Simulation summary

| Compound | Symmetry | System | Theory | Result |
|---|---|---|---|---|
| V2WCr3 | Cmmm | - | HSEsol | electronic density of states near the Fermi level (within about 0.2 eV) 0.472 states/eV per atom |
| Ti$_4$Ag$_3$ | I4/mmm | (110) surface, 6.1 Å film | r2SCAN | electronic density of states near the Fermi level (within about 0.2 eV) 1.433 states/eV per atom |
| CaI$_2$ (calcium diiodide) | R$\bar{3}$m | nanosheet, 4 layers | HLE17 | VBM depth below vacuum 8.14 eV |
| NaRhS$_2$ | P$\bar{3}$m1 | (11$\bar{2}$0) surface, 5.4 Å film | mTASK | workfunction 4.21 eV |